When Fe5Ge3O12 (space group Fdd2) is calculated with r2SCAN+U, the minimum germanium–oxygen bond distance d$_{min}$ is 1.73 Å and the minimum iron–oxygen bond distance d$_{min}$ is 1.96 Å.
When rhombohedral CaFe$_{3}$(CO$_{3}$)$_{4}$ (space group R3, #146) is calculated with r2SCAN+U, the minimum carbon–oxygen bond distance d$_{min}$ is 1.28 Å, the minimum iron–oxygen bond distance d$_{min}$ is 2.06 Å and the minimum calcium–oxygen bond distance d$_{min}$ is 2.40 Å.
We ran r2SCAN meta-GGA on tetragonal MgPd$_{4}$Zn$_{2}$Ga (space group P4/mmm, #123) and found that its minimum palladium–gallium bond distance d$_{min}$ is 2.63 Å, its minimum palladium–zinc bond distance d$_{min}$ is 2.63 Å and its minimum magnesium–palladium bond distance d$_{min}$ is 2.72 Å.
We ran r2SCAN meta-GGA on Fe2MnGa (space group P4/mmm) and found that its minimum Fe–Fe interatomic distance is 2.54 Å and its minimum manganese–gallium bond distance d$_{min}$ is 2.54 Å.
When cubic Pd$_{3}$Te (space group Fm$\bar{3}$m, #225) is calculated with r2SCAN meta-GGA, the minimum Pd–Pd interatomic distance is 2.80 Å and the minimum palladium–tellurium bond distance d$_{min}$ is 2.80 Å.
When orthorhombic Ag$_{3}$GeF$_{8}$ (space group C222, #21) is calculated with r2SCAN meta-GGA, the minimum germanium–fluorine bond distance d$_{min}$ is 1.79 Å and the minimum silver–fluorine bond distance d$_{min}$ is 2.15 Å.
We ran r2SCAN meta-GGA on orthorhombic ordered Mg$_{1.5}$Zn$_{0.5}$Sn (space group Ibam, #72) and found that its minimum zinc–tin bond distance d$_{min}$ is 2.83 Å and its minimum magnesium–tin bond distance d$_{min}$ is 2.88 Å.
We ran r2SCAN meta-GGA on tetragonal Mo$_{2}$Ga$_{5}$ (space group P4/mbm, #127) and found that its minimum Ga–Ga interatomic distance is 2.65 Å and its minimum molybdenum–gallium bond distance d$_{min}$ is 2.67 Å.
We ran r2SCAN meta-GGA on YScPt4Ga2 (space group P-6m2) and found that its minimum platinum–gallium bond distance d$_{min}$ is 2.59 Å, its minimum scandium–platinum bond distance d$_{min}$ is 2.85 Å and its minimum yttrium–platinum bond distance d$_{min}$ is 2.93 Å.
When monoclinic Sc$_{4}$As$_{2}$SeS (space group P2/m, #10) is calculated with r2SCAN meta-GGA, the minimum scandium–arsenic bond distance d$_{min}$ is 2.66 Å, the minimum scandium–sulfur bond distance d$_{min}$ is 2.71 Å and the minimum scandium–selenium bond distance d$_{min}$ is 2.75 Å.
When monoclinic KCaGeCl$_{5}$ (space group C2/c, #15) is calculated with r2SCAN+rVV10, the minimum germanium–chlorine bond distance d$_{min}$ is 2.39 Å, the minimum calcium–chlorine bond distance d$_{min}$ is 2.70 Å and the minimum potassium–chlorine bond distance d$_{min}$ is 3.10 Å.
We ran r2SCAN meta-GGA on tetragonal Cu$_{4}$Au$_{5}$Zn (space group P4/mmm, #123) and found that its minimum copper–gold bond distance d$_{min}$ is 2.67 Å and its minimum gold–zinc bond distance d$_{min}$ is 2.73 Å.
We ran r2SCAN meta-GGA on Ba5Au3 (space group I4/mcm) and found that its minimum Au–Au interatomic distance is 2.95 Å and its minimum barium–gold bond distance d$_{min}$ is 3.43 Å.
We ran r2SCAN+rVV10 on orthorhombic Cs₂LiAsS₄ (space group Fddd) and found that its minimum arsenic–sulfur bond distance d$_{min}$ is 2.17 Å, its minimum lithium–sulfur bond distance d$_{min}$ is 2.41 Å and its minimum cesium–sulfur bond distance d$_{min}$ is 3.52 Å.
When monoclinic LaPdSi (space group P2$_{1}$/c, #14) is calculated with r2SCAN meta-GGA, the minimum Si–Si interatomic distance is 2.38 Å, the minimum palladium–silicon bond distance d$_{min}$ is 2.44 Å and the minimum lanthanum–palladium bond distance d$_{min}$ is 2.98 Å.
We ran r2SCAN meta-GGA on rhombohedral Yb$_{3}$BiRu$_{4}$O$_{14}$ (space group R$\bar{3}$m, #166) and found that its minimum ruthenium–oxygen bond distance d$_{min}$ is 1.98 Å, its minimum ytterbium–oxygen bond distance d$_{min}$ is 2.18 Å and its minimum bismuth–oxygen bond distance d$_{min}$ is 2.27 Å.
When orthorhombic YMoGe (space group Pnma, #62) is calculated with r2SCAN meta-GGA, the minimum Mo–Mo interatomic distance is 2.62 Å, the minimum molybdenum–germanium bond distance d$_{min}$ is 2.68 Å and the minimum yttrium–germanium bond distance d$_{min}$ is 2.90 Å.
We ran r2SCAN+rVV10 on monoclinic KSbSiS$_{4}$ (space group P2$_{1}$/c, #14) and found that its minimum silicon–sulfur bond distance d$_{min}$ is 2.08 Å, its minimum antimony–sulfur bond distance d$_{min}$ is 2.53 Å and its minimum potassium–sulfur bond distance d$_{min}$ is 3.19 Å.
When NaCuCdS2 (space group P3m1) is calculated with r2SCAN meta-GGA, the minimum copper–sulfur bond distance d$_{min}$ is 2.29 Å, the minimum cadmium–sulfur bond distance d$_{min}$ is 2.54 Å and the minimum sodium–sulfur bond distance d$_{min}$ is 2.88 Å.
When Zr(C2O4)(OH)2 (space group C2/c) is calculated with r2SCAN meta-GGA, the minimum hydrogen–oxygen bond distance d$_{min}$ is 0.97 Å, the minimum carbon–oxygen bond distance d$_{min}$ is 1.25 Å and the minimum zirconium–oxygen bond distance d$_{min}$ is 2.13 Å.
When monoclinic CuAsTe (space group C2/m, #12) is calculated with r2SCAN meta-GGA, the minimum copper–arsenic bond distance d$_{min}$ is 2.39 Å and the minimum copper–tellurium bond distance d$_{min}$ is 2.56 Å.
We ran r2SCAN meta-GGA on monoclinic Sc$_{3}$Zr (space group P2$_{1}$/m, #11) and found that its minimum Zr–Zr interatomic distance is 3.10 Å, its minimum scandium–zirconium bond distance d$_{min}$ is 3.14 Å and its minimum Sc–Sc interatomic distance is 3.16 Å.
When orthorhombic DyFe₄Si₂ (space group Pnnm) is calculated with r2SCAN meta-GGA, the minimum iron–silicon bond distance d$_{min}$ is 2.36 Å, the minimum Fe–Fe interatomic distance is 2.41 Å and the minimum dysprosium–silicon bond distance d$_{min}$ is 2.89 Å.
When tetragonal NiPt$_{5}$Bi (space group P4/mmm, #123) is calculated with r2SCAN meta-GGA, the minimum nickel–platinum bond distance d$_{min}$ is 2.72 Å, the minimum Pt–Pt interatomic distance is 2.72 Å and the minimum platinum–bismuth bond distance d$_{min}$ is 2.86 Å.
We ran r2SCAN+rVV10 on triclinic C$_{24}$H$_{20}$Mn$_{3}$N$_{10}$O$_{10}$ (space group P$\bar{1}$, #2) and found that its minimum manganese–oxygen bond distance d$_{min}$ is 2.12 Å.
When orthorhombic SrCaZnP$_{2}$ (space group Cmc2$_{1}$, #36) is calculated with r2SCAN meta-GGA, the minimum zinc–phosphorus bond distance d$_{min}$ is 2.37 Å, the minimum calcium–phosphorus bond distance d$_{min}$ is 2.95 Å and the minimum strontium–phosphorus bond distance d$_{min}$ is 3.03 Å.
When rhombohedral Y$_{4}$Ru$_{2}$Zn (space group R$\bar{3}$m, #166) is calculated with r2SCAN meta-GGA, the minimum yttrium–ruthenium bond distance d$_{min}$ is 2.91 Å and the minimum yttrium–zinc bond distance d$_{min}$ is 3.01 Å.
When ScNb (space group P21/m) is calculated with r2SCAN meta-GGA, the minimum Nb–Nb interatomic distance is 2.76 Å and the minimum Sc–Sc interatomic distance is 2.98 Å.
We ran r2SCAN meta-GGA on rhombohedral Ce$_{3}$Pr$_{5}$N$_{8}$ (space group R$\bar{3}$m, #166) and found that its minimum cerium–nitrogen bond distance d$_{min}$ is 2.52 Å and its minimum praseodymium–nitrogen bond distance d$_{min}$ is 2.58 Å.
We ran r2SCAN meta-GGA on tetragonal MoZn$_{5}$Al$_{8}$ (space group I$\bar{4}$m2, #119) and found that its minimum molybdenum–aluminum bond distance d$_{min}$ is 2.59 Å and its minimum zinc–aluminum bond distance d$_{min}$ is 2.64 Å.
When hexagonal Sc$_{4}$InGeN$_{2}$ (space group P$\bar{6}$m2, #187) is calculated with r2SCAN meta-GGA, the minimum scandium–nitrogen bond distance d$_{min}$ is 2.23 Å, the minimum scandium–germanium bond distance d$_{min}$ is 2.86 Å and the minimum scandium–indium bond distance d$_{min}$ is 3.14 Å.
When hexagonal RbLiBeF$_{4}$ (space group P6$_{3}$, #173) is calculated with r2SCAN meta-GGA, the minimum beryllium–fluorine bond distance d$_{min}$ is 1.55 Å, the minimum lithium–fluorine bond distance d$_{min}$ is 1.84 Å and the minimum rubidium–fluorine bond distance d$_{min}$ is 2.91 Å.